DFT results

[TASK] O vacancy with 2 neighboring O replaced by 2 N, near the a-HfO2/a-In2O3 interface, in the amorphous HfO2, 2.0 Å away from interface 1 (remark: one site in one model; a metastable level in HSE06; the same calculation in HSE06 missed its lab check): +2/+1 trap level above the valence band edge of amorphous In2O3 = 1.46 eV, +1/0 trap level above the valence band edge of amorphous In2O3 = 1.42 eV